β-Si3N4(0001) with 6.0 NH2 and 6.0 NH per nm², surface N atom (bonded to 2 H and Si, and to Hf of the adsorbate; donating an H bond to N; 0.1 Å above the adsorbate-free surface's top heavy atom; one of 3 alike) beside the adsorbed product of the step N-H* + Hf(OMe)4 → N-Hf(OMe)3* + MeOH, coverage 0.67 per nm²; r2SCAN+rVV10 (remark: the product may have lower forms); bonded N–H distance: 1.01 Å; bonded N–Si distance: 1.74 Å; length of the N-Hf bond to the adsorbed species: 2.54 Å; H···acceptor distance of the hydrogen bond donated to N: 2.31 Å